Calculated properties

| formula | case | theory | remark | mean P–N distance over 4 neighbors of the defect P atom in a 84-site cell with one k-point [Å] | mean B–N distance over 2 neighbors of the defect B atom in a 84-site cell with one k-point [Å] |
|---|---|---|---|---|---|
| beta-Si3N4 | boron replacing silicon paired with phosphorus replacing silicon, charge state +1, C1 symmetry | HSE06 at r2SCAN's lattice | the defect has a further local mode, which wasn't calculated | 1.663 | 1.562 |